Task: estimate the PBEsol+D3 result for the (100) surface of Cs₄Cl₃Br (I4/mmm, No. 139) (10.5 Å thick).
Answer: E_vac − E_CBM 1.2 eV